First-principles data

amorphous InGaZnO4 of low density (5.24 g/cm³), O atom (neighbours Ga at 1.83 Å (which has 4 O), Zn at 2.03 Å (4 O), In at 2.10 Å (5 O)), defect-free, quenched sample 1 / r²SCAN ΔSCF (remark: not checked against measurements; a learned potential made the glass) / oxygen 1s core-level binding energy minus its mean value in the film without defects -0.08 eV
4H-CSi, indium substituting for carbon (In_C), 4H structure, defect on C_h with net charge +1 and 2 unpaired electrons, carrier scattering not included, 1e20 defects per cm³ / HSE06 (partly with r²SCAN force constants) + T-matrix and Boltzmann transport (remark: the same calculation in r2SCAN missed its lab check on dopants that give free carriers; the defect's scattering is probably a little low; leaves out scattering by the defect's spin or reorientation; from a small supercell, whose images affect the defect strongly) / defect contribution to the mean phonon scattering rate at 2 THz 3.9 ns⁻¹ / defect contribution to the mean phonon scattering rate at 3 THz 630 ns⁻¹ / defect contribution to the mean phonon scattering rate at 4 THz 160 ns⁻¹ / defect contribution to the mean phonon scattering rate at 6 THz 130 ns⁻¹ / defect contribution to the mean phonon scattering rate at 8 THz 200 ns⁻¹ / defect contribution to the mean phonon scattering rate at 12 THz 150 ns⁻¹
HF adsorption on GaN(0001) covered by NH2 on 0.75 and NH3 on 0.25 of the top Ga atoms, undissociated, 0.95 molecules/nm² / r²SCAN+rVV10 (remark: the slab has an unscreened polarization field; at best metastable, as a reacted form is lower in r2SCAN+rVV10) / sum of the net atomic Bader charges over the adsorbate -0.14 e / ΔE_vac on adsorption 0.66 eV
dried a-SiO2 substrate with strained Si exposed at the surface and free OH at 1.4 groups/nm², reaction Si3H8 → SiH2(SiH3)* + SiH3* (opening one of the surface's Si-O bonds), 1.45 nm² periodic slab model / rev-vdW-DF2//r²SCAN+rVV10 (remark: not checked against measurements; one patch of a glass that a learned potential made; the slab has a lower form) / ΔE_rxn (separated reactants → adsorbed products) -1.23 eV